## BN (space group F-43m), Si on B's site next to a vacancy of B, charge +1, spin 3/2, about Cs symmetry, nucleus: B with 4 N at 1.53 to 1.58 Å, 3.09 Å from the atom with the most spin, mean of 2 alike
HSE results
remark: in a test radical the isotropic part was over 25% off the all-electron value
isotropic ¹¹B hyperfine coupling constant: -6.65 MHz
¹¹B anisotropic hyperfine constant b (A∥ = a + 2b): 1.05 MHz

## cubic OsSi (space group Pm-3m, cubic), self-supporting film (orientation (111), thickness 1.78 nm), 21-atomic-layer slab with two Si-terminated surfaces
PBEsol + non-self-consistent spin-orbit coupling on rescaled r2SCAN geometries results
N(E$_F$): 0.277 states/(eV atom)

## a C dangling bond (backed by three Si) near the interface of Al2O3 on 4H-SiC(0001), 0.9 Å into the 4H-SiC from interface 2, the C face, (000-1), of 4H-SiC against Al2O3, total charge 0, reaction: C-H → bare C + H on a nearby anion
RPBE results
remark: one path at one site in one model; a higher saddle may be missing; the same calculation in HSE06 missed its lab check
forward reaction barrier: 3.65 eV
reverse barrier: 0.84 eV

## monoclinic HfO2 (space group P21/c), Al on Hf's site next to W on Hf's site, charge -1, spin 1, about C1 symmetry, nucleus: W with 7 O at 2.04 to 2.20 Å, part of the defect and with the most spin
r2SCAN on HSE06 geometries results
integrated spin magnetization in the atom's Voronoi volume: 1.474 electrons

## (001) facet of CuCl$_2$, reaction Cu* + SMe2(g) → Cu(SMe2)* at a top Cu atom (originally bonded to 4 Cl), A = 1.67 nm² per surface cell
RPBE//r2SCAN+rVV10 results
remark: not checked against measurements; a lower magnetic state may exist; a state may be metastable; its electronic state is in doubt
reaction energy of the ligand uptake step: 0.33 eV

## N-vacancy defect near the interface of an amorphous Al$_2$O$_3$ film on amorphous Si$_3$N$_4$, at a depth of 5.2 Å in amorphous Si$_3$N$_4$ from interface 2, 3-fold coordinated by Si
TASK results
remark: one site in one model; one charge is only metastable; the defect moves or rebonds away from this site; its rebonding leaves an atom further out short of a bond; not converged with the cell's size; the same calculation in HSE06 missed its lab check
defect level (+3/+2) above E$_V$ of a-Si$_3$N$_4$: 4.65 eV

## gas-phase reaction Cr(CO)5(PF3) → Cr(CO)5 + PF3
a collision-limit estimate on PBE0-D3(BJ) results
remark: not checked against measurements
upper limit of log10 k∞ (k∞ in s⁻¹) at 200 °C: -0.2
upper limit of log10 k∞ (k∞ in s⁻¹) at 300 °C: 3.2
upper limit of log10 k∞ (k∞ in s⁻¹) at 400 °C: 5.5

## tetragonal Ta$_4$N$_3$ (space group I4/mmm, tetragonal)
r²SCAN results
bulk modulus B (uniform strain, no internal relaxation): 327 GPa